First-principles data

At the DFT-PBEsol level, a Cd_Mo center in α-molybdenum disilicide (remark: not checked against measurements) shows an algebraically smallest eigenvalue of Pij, the elastic dipole tensor (positive if the crystal expands) of 7.9 eV, a second-largest principal component of the elastic dipole tensor (positive if the defect expands the lattice) of 14.0 eV and a largest eigenvalue of the defect force-dipole tensor (positive when the defect expands the lattice) of 14.0 eV.

According to PBEsol + Boltzmann transport, titanium tin carbide MAX phase (remark: the same calculation in r2SCAN missed its lab check) has a ρph along the a axis at 295 K of 10.6 μΩ·cm, an electrical resistivity due to phonon scattering at 295 K, current along c of 24.1 μΩ·cm and an average electrical resistivity over crystal directions at 295 K, phonon scattering only of 13.0 μΩ·cm.

At the PBE0-D3(BJ)//ωB97X-D3(BJ) level, the gas-phase dissociative electron attachment e⁻ + GeMe3(NHtBu) → GeMe2(NHtBu) + CH3⁻ (remark: not checked against measurements) shows a thermochemical onset at 0 K of 3.26 eV.

At the B2GP-PLYP-D3(BJ)//ωB97X-D3(BJ) level, F⁻ formation from gaseous CFCl₂Br by electron-induced ion-pair dissociation, leaving CCl₂Br⁺ (remark: not checked against measurements) shows a thermochemical onset at 0 K of 8.92 eV.

According to HSE06 ΔSCF on r²SCAN geometries, an In atom (neighbours O at 2.09, 2.18, 2.24, 2.26 and 2.33 Å; H at 1.87 Å; nearest metal In at 3.06 Å; 1.87 Å from the defect) at an O vacancy holding two H (charge 0; as two H on metals; the missing O was bonded to 3 In; nearest metals In at 2.0 Å, In at 2.4 Å, In at 2.5 Å, In at 2.6 Å and In at 3.1 Å) in non-crystalline In–Ga–Zn oxide with [In]:[Ga]:[Zn] = 5:1:6 (remark: not checked against measurements; a learned potential made the glass; includes a lasting rearrangement of the glass) has an In 3d XPS binding energy shift vs. the mean over In atoms in the defect-free film of 0.06 eV.

At the PBEsol + Boltzmann transport with a constant mean free path level, La₄C₅Cl₂ (space group C2/m, #12) (relaxed using the r2SCAN functional, b the shortest axis and a the longest) (remark: not checked against measurements) shows a transverse orbital magnetoresistance ratio averaged over three axes for field times mean free path of 100 T nm of 5.8 %, a transverse orbital magnetoresistance ratio averaged over three axes for field times mean free path of 1000 T nm of 100 %, an orbital magnetoresistance with field parallel to current (average of three axes, B times mean free path = 100 T nm) of 2.9 % and an orbital magnetoresistance with field parallel to current (average of three axes, B times mean free path = 1000 T nm) of 38 %.

At the binary-encounter-Bethe (BEB) theory on Hartree-Fock orbitals with an ωB97M-V threshold level, gaseous HfCl2(OiPr) (name: dichloro(isopropoxo)hafnium) (remark: not checked against measurements; Hartree-Fock's electronic state may differ from DFT's) shows a total cross section for ionization by electron impact at 8 eV of 0.121 Å², a total cross section for ionization by electron impact at 10 eV of 0.451 Å², a total cross section for ionization by electron impact at 12 eV of 0.732 Å², a total cross section for ionization by electron impact at 15 eV of 2.43 Å², a total cross section for ionization by electron impact at 20 eV of 6.79 Å² and a total cross section for ionization by electron impact at 30 eV of 12.9 Å².

At the r²SCAN+rVV10//rev-vdW-DF2 level, adsorbed AlH₂I on Al-terminated Al₃Ta(110) (remark: the same calculation in rev-vdW-DF2 missed its lab check on binding energies) shows a harmonic-oscillator adsorption free energy at 10 Pa, 200 °C of -1.17 eV, a harmonic-oscillator adsorption free energy at 10 Pa, 300 °C of -0.89 eV and a harmonic-oscillator adsorption free energy at 10 Pa, 400 °C of -0.62 eV.

According to CCSD(T)//ωB97X-D3(BJ), the gas-phase dissociative electron attachment e⁻ + SiMe2(OMe)2 → SiMe2(OMe)⁻ + OCH3 (remark: not checked against measurements) has a thermochemical onset at 0 K of 4.27 eV.

At the DFT (r2SCAN) level, the bcc W(110)/S (12.3 atoms/nm²)/bcc W(110) interface (stacking from bottom to top, close-packed rows parallel) (remark: an idealized interface) shows a net Bader charge per unit area of the S of -10.2 e/nm².

According to r²SCAN+rVV10 on rescaled r²SCAN geometries, a Fᵢ center in purple plague (space group Fm3̄m, #225) (minimum-energy position, for HF decomposing to dissolved F and free H₂) (remark: not checked against measurements) has a solution energy without ZPE correction of 0.80 eV and an impurity solution energy after r2SCAN zero-point correction of 0.74 eV.

At the RPBE-D3//r²SCAN+rVV10 level, MoO₂Cl₂/hydroxylated bixbyite Y₂O₃(111), bridging OH density 3.1 nm⁻² (molecularly adsorbed at 0.52 per nm²) (remark: not checked against measurements; at best metastable, as a reacted form is lower in r2SCAN+rVV10) shows an energy of adsorption, negative when adsorption is favorable of -2.34 eV.

According to PBE0-D3(BJ)/SMD//B3LYP-D4, the aqueous cleavage of the Si-N bond of SiH(NH2)2-NHSiH3 (a cluster model of hydrogen-rich nitride or polysilazane) by HF with H3O⁺ (3 further explicit waters, etchant at 1 mol/L, its parts already together, associative path) (remark: this method missed its lab check) has a free energy of the pre-reaction complex with respect to the isolated reactants at 25 °C of -31.5 kJ mol⁻¹, a G(TS1) − ΣG(isolated reactants) at 25 °C (Si–F bond formation and 4 H transfers) of -16.7 kJ mol⁻¹, a relative free energy ΔG of the adduct IM1 at 25 °C (separated reactants taken as zero) of -101.9 kJ mol⁻¹, a relative free energy of TS2 at 25 °C (Si-O bond formation, separated reactants taken as zero) of -79.3 kJ mol⁻¹, a second-intermediate free energy referenced to the free reactants (adduct, 25 °C) of -96.6 kJ mol⁻¹ and a ΔG(separated reactants → TS3) at 25 °C with 3 H transfers in TS3 of -81.5 kJ mol⁻¹.

According to PBEsol + Landauer transport, nickel at the Σ5 [001](210) symmetrical tilt grain boundary in fcc copper (solute in place of Cu, solute density per area 3.5 nm⁻²) (remark: the same calculation in r2SCAN missed its lab check on pure metals' clean boundaries; the solute hardly binds there; the solute's site lies off the boundary plane) has a solute-induced increase in specific grain boundary resistance of 0.049 fΩ m², an area-normalized resistance of 0.189 fΩ m², an average electron reflection coefficient of 18.0 % and a Landauer conductance per unit cross-sectional area of 0.9509 ×10¹⁵ S/m².

At the HISS level, an interstitial H atom near the interface of a Si₄O₅N₂ layer on Si(001) (0.5 Å from interface 1 in a-Si₄O₅N₂, bonded to 1 Si for q = +1 and to 1 Si for q = -1) (remark: one site in one model; includes a wider rearrangement of the stack; a lower state of another sort isn't counted; the H stays a proton, with its electrons on the stack's own atoms; not converged with the cell's size; the same calculation in HSE06 missed its lab check) shows a spacing of the (q/q−1) and (q+1/q) charge transition levels, U_eff = ε(q/q−1) − ε(q+1/q), at q = 0 of -1.26 eV.

According to DD-r²SCAN, vanadium in an interstitial position in diamond-cubic germanium (space group Fd3̄m, #227) (total magnetic moment 3 μB for q = +2 and 4 μB for q = +1) (remark: such values missed their lab check) has a vertical luminescence energy for conduction-band electron capture, initial defect charge +2 of 0.40 eV, a vertical optical ionization energy, electron to the conduction band, initial charge state +1 of 0.43 eV, an Eem^vert (h⁺ capture, initial q = +1) of 0.27 eV and a vertical hole photoionization energy of the defect in charge state +2 of 0.30 eV.

According to B3LYP-D4/C-PCM, the aqueous cleavage of the Si-N bond of SiF3-N(SiH3)2 (a cluster model of silicon nitride) by HO2⁻ (keeping its O-O bond) (3 extra explicit H2O, [etchant] = 1 M, associative pathway) (remark: this method missed its lab check; ωB97M-V's Si-N barriers are far below those from measured etch rates) has a free energy rise between the two structures that determine the ωB97M-V barrier (25 °C) of 74.0 kJ mol⁻¹.

According to ωB97M-V/SMD//B3LYP-D4 with 12 explicit outer waters and a learned potential's vibrations, the aqueous conversion of [Nb(O2)3(H2O)]⁻ (capped octahedral, singlet, ligand bound by 6 O) to [Nb(O2)3(H2O)2]⁻ (dodecahedral, singlet, ligand bound by 6 O) (balanced by liquid water; ligand, in any protonation state: peroxide) (remark: not checked against measurements; unsure by about 10 kJ/mol) has a standard free energy change ΔG° at 25 °C of 4.0 kJ mol⁻¹.

At the ωB97X-D3(BJ) (ωB97X-V for some structures) level, the gas-phase reaction MoOCl4 + SiF(OH)(OSiH3)2 → Mo(OSiF(OSiH3)2)(OH)Cl4 (second reactant: a molecular model of a silanol beside a fluoride; surface modeled: silica) shows an activation entropy at 298 K and 1 bar relative to the separated reactants on the singlet surface of -208.6 J/(mol K) and a ΔE_ZPE (singlet TS minus separated reactants) of -5.0 kJ mol⁻¹.

According to rev-vdW-DF2 on r²SCAN+rVV10 geometries, the reaction Si-CH3 + NH3 → Si-NH2 + CH4 of one molecule with one Si-CH3 bond in a-SiC:H with 42 at.% H (modeled as Si₄₀C₄₄H₆₀) (3 typical bonds, averaged) (remark: barely checked against measurements; the glass is a bond-switching model; probably about 0.2 eV too low, to judge by coupled cluster on molecules) has a reaction barrier measured from the free molecule and the empty glass of 2.55 eV and an activation barrier ΔE‡ referenced to the molecule's most stable precursor state at the bond of 2.44 eV.

At the HSE06-D3(BJ)//r²SCAN+rVV10 level, the reaction HfI* + Cl* + HI(g) → HfI2* + HCl(g) at a top Hf atom (originally bonded to 4 O and 3 Cl) on chlorinated monoclinic HfO2(-111), with 9.2 Cl per nm² (1.31 nm² cell) (remark: not checked against measurements; includes the strain of a crowded layer; may include a rearrangement of the surface) shows a reaction energy of the ligand's uptake of 0.04 eV.

At the DFT (r2SCAN) level, a Ga atom (bonded to 5 O at 1.83 to 2.15 Å) in low-density amorphous InGaZnO₄ (5.24 g/cm³) (non-defective cell, melt-quench realization 7) (remark: such values missed their lab check; a learned potential made the glass) shows a C_Q (e²qQ/h) of ⁷¹Ga of -12.9 MHz and a ηQ of 0.79.

At the HSE06-D3(BJ)//r²SCAN+rVV10 level, the reaction [C2H3O2]* + WF6 → F* + [C2H3O2]WF5* at a full inhibitor layer of acetic acid (bound by AcOH + OH* → C2H3O2* + H2O; 5.4 per nm²) on amorphous Al2O3 with 7.2 OH per nm² (1.11 nm² cell) (remark: not checked against measurements; an unconfirmed saddle; one patch of a glass that a learned potential made; other bonds change too; the reference layer relaxed to a lower form; the slab has a lower form) shows a saddle-point energy relative to the isolated reactants of 1.12 eV and a transition-state energy relative to the adsorbed state of 1.57 eV.

At the DFT (r2SCAN) level, a single Al impurity atom in densified SiO₂ glass (charge state 0, ground-state site in each structural model, averaged over models) (remark: the glass is a bond-switching model) shows a Bader charge of Al of 2.12 e and a total magnetic moment of 1 μ_B.

According to rev-vdW-DF2, the decomposition of adsorbed CH₃CCHCCH₃ to adsorbed CH₃CCHCCH₂ and adsorbed H on aluminum-terminated θ-CuAl₂(001) with 10.9 preadsorbed oxygen atoms per square nanometer (cell cross-section 1.46 nm^2) (remark: this method missed its lab check on clean surfaces' barriers; the surface itself rearranges; the layer has a lower arrangement that the search missed; the barrier may be too high, as the path starts above the reactants' lowest state; the layer rearranges into a higher form than its reference, and a lower one may exist; may include a further rebuilding of the surface) has an activation energy from the adsorbed reactant of 1.82 eV.

At the RPBE + dilute-defect thermodynamics with r²SCAN vibrations level, a v_Al center in Pt₂Al₃ (space group P3̄m1, #164) (Wyckoff multiplicity 2, site symmetry 3m.) (remark: the same calculation in r2SCAN missed its lab check on diffusion in compounds) shows a log10 of the equilibrium defect site fraction (per lattice site) at 400 °C, on-stoichiometry of -14.0, a log10 ceq (per lattice site) at 400 °C, Al-rich by 0.2 at.% of -17.7 and a log10 ceq (per lattice site) at 400 °C, Pt-rich by 0.2 at.% of -9.1.

At the ωB97X-D3(BJ) level, gaseous AsH2I⁺ (doublet, cation of: iodoarsine) (remark: the ion may have a lower form) shows a harmonic wavenumber of normal mode 1 of 6 in order of increasing frequency of 303 cm^-1, a harmonic wavenumber of normal mode 2 of 6 in order of increasing frequency of 512 cm^-1, a harmonic wavenumber of normal mode 3 of 6 in order of increasing frequency of 608 cm^-1, a harmonic wavenumber of normal mode 4 of 6 in order of increasing frequency of 937 cm^-1, a harmonic wavenumber of normal mode 5 of 6 in order of increasing frequency of 2307 cm^-1 and a harmonic wavenumber of normal mode 6 of 6 in order of increasing frequency of 2347 cm^-1.

At the B2GP-PLYP-D3(BJ)//ωB97X-D3(BJ) level, the gas-phase dissociative ionization e⁻ + AlCl2(NMe3) → AlCl2 + NMe3⁺ + 2 e⁻ (remark: not checked against measurements) shows a thermochemical onset at 0 K of 9.14 eV.

At the DFT-PBEsol level, wurtzite AlN co-doped with Mg (6.25% of cation sites) and Mo (2.08% of cation sites) (cell and ions relaxed to zero stress, single Al₄₄Mg₃MoN₄₈ SQS cell) (remark: the same calculation in r2SCAN+rVV10 missed its lab check) shows a high-frequency dielectric constant perpendicular to the c axis of 4.82 and an out-of-plane optical dielectric constant (parallel to c) of 5.19.

According to B2GP-PLYP-D3(BJ)//ωB97X-D3(BJ), the gas-phase dissociative electron attachment e⁻ + AlMeBr → AlMe + Br⁻ (remark: not checked against measurements) has a thermochemical onset at 0 K of -0.27 eV.

At the DFT (r2SCAN) level, a Zn atom (bonded to 4 O at 1.90 to 2.09 Å) in non-crystalline In–Ga–Zn oxide with [In]:[Ga]:[Zn] = 4:2:3 (non-defective cell, melt-quench realization 3) (remark: such values missed their lab check; a learned potential made the glass) shows a zinc-67 quadrupolar coupling C_Q of 20.0 MHz and a ηQ of 0.61.

At the DFT (LDA) level, anatase TiO2 with 1 Sr for Ti and 2 interstitial H in 16 formula units (lowest arrangement found, stress-free, space group C2, the ideal anatase cell's axes a ≤ b, single domain at 0 K and fixed strain) (remark: the same calculation in r2SCAN+rVV10 missed its lab check) shows an average static dielectric constant of 34.7, a static dielectric constant along a of 39.4, a static dielectric constant along b of 39.4 and a static dielectric constant along c of 25.5.